optB88-vdW//rev-vdW-DF2 gives Ni(tmeda)Cl₂* + AlI₂* → Ni(tmeda)Cl* + AlClI₂* on Al-terminated Ni₂Al₃(101̄1) (tmeda: tetramethylethylenediamine) (remark: this method puts whole depositions too far uphill) a reaction energy with each species adsorbed separately of -0.68 eV.

RPBE//rev-vdW-DF2 gives the reaction Hf(NH2)I3* → HfI3* + NH2* on Hf/N-terminated HfN(100) (remark: this method puts whole depositions too far uphill) a reaction energy with each species adsorbed separately of 1.19 eV.

r2SCAN-D4/SMD//B3LYP-D4 predicts that aqueous Si-O scission with H₃PO₄ as the etching species (Si(OSiH₃)F₂-OSiH₃ cluster for SiO₂) (2 further explicit waters, etchant at 1 mol/L, associative path) (remark: this method missed its lab check; in ωB97M-V/SMD it lies below a neighboring minimum, so is no barrier from that side) has a Gibbs free energy of the first transition state (Si-O bond formation) relative to the separated reactants at 25 °C of 25.6 kJ/mol and a Gibbs energy ΔG of transition state 2 (transfer of hydrogen) relative to the infinitely separated reactants at 25 °C of 44.1 kJ/mol.

r2SCAN+rVV10 predicts that one Ar atom in non-crystalline La₂Si₂O₇ (at one cell's lowest site, centred 2.63 Å from the nearest atom of the undisturbed glass, closest contact Ar to O 2.80 Å, at rest) (remark: a learned potential made the glass) has a net Bader charge of the argon atom of -0.02 e, a maximum atomic displacement of the glass of 0.20 Å and a strain energy of the glass network of 0.12 eV.

optB88-vdW//rev-vdW-DF2 gives the surface reaction IrF_ad → Ir_ad + F_ad on Si/Ir(111) (Si precoverage 16.5 atoms nm⁻²) (1.03 nm² cell) (remark: the same calculation in rev-vdW-DF2 missed its lab check on clean surfaces' barriers; the surface itself rearranges; the layer rearranges into a lower form than its reference; the layer has a lower arrangement that the search missed; counts from the reactant's rearranged layer; the top may be too high, as its layer is in a higher form than the reactant's; the layer is metastable) an activation energy from the adsorbed reactant of 0.27 eV.

r²SCAN predicts that the F-Ca pair (FN–CaGa) in wurtzite gallium nitride (No. 186) (in its lowest form at each charge) (remark: one charge would lose its carrier to a band; not checked against measurements) has a transition level (+1/−1) above Ev of 2.52 eV, a rate of change with pressure of ET − EV for the (+1/-1) level of 1 meV/GPa and a pressure coefficient of the energy separation from the (+1/-1) level up to the CBM of 35 meV/GPa.

rev-vdW-DF2 gives the surface reaction CHCCCHCHO* + O* ⟶ CHCCCHCO* + OH* on the Rh(100) slab a C-H bond length in the transition state (breaking bond) of 1.40 Å, a dTS(H-O), forming bond of 1.21 Å, a magnitude of the imaginary vibrational wavenumber at the saddle point, slab kept rigid of 1410 cm⁻¹, a Bader charge on the adsorbate in the transition state (net) of -1.31 e and a change in forward activation energy on including zero-point energy of -0.13 eV.

rev-vdW-DF2 on r2SCAN+rVV10 geometries gives the reaction Si-O + H2 → Si-H + H-O of one molecule with one Si-O bond in amorphous Zn2SiO4 (at one 1.6 Å bond picked for a low transition state, with the attacked Si bonded to 4 O, and the leaving O to 1 Si and 1 Zn at an angle of 109° to the bond) (remark: not checked against measurements; a learned potential made the glass; the search is unsure in glasses with a metal) a reactant complex energy with respect to the isolated molecule and the empty glass of 0.12 eV.